- Al4Se3S (space group P3m1): DFT (LDA) calculated largest energy gap near the Fermi level 1.124 eV, calculated ε(lowest unoccupied) − ε(highest occupied) 1.124 eV
- TiSe₂O₆ (space group P2₁/c), Ta at the Ti position (Ta_Ti), sublattice concentration 1/4: DFT (PBE) (remark: doubtful) cell spin magnetic moment 1 μ_B